r²SCAN0 predicts that Bi1 Sb3 Se4 Te2 [Cm] has a calculated lowest direct band-gap energy E_dir of 1.132 eV.
DD-RSH-CAM predicts that 8H-silicon carbide [P6_3mc] (7.5 GPa) has a calculated lowest direct band-gap energy E_dir of 4.133 eV. Experiment gives SiC (3C, F-43m) at ambient pressure a smallest direct gap of 6.0 eV (298 K).
PBEsol gives As1 Ca2 K2 Sb1 [P4mm] a calculated lowest direct band-gap energy E_dir of 1.515 eV.
HSE06 gives ordered Si0.5Ge0.125Sn0.375 [Cm] (uniaxial [100] strain of -3%, laterally clamped) (remark: doubtful: the step to a band edge, which was taken from another method's bands, may not hold here) a calculated lowest direct band-gap energy E_dir of 0.320 eV.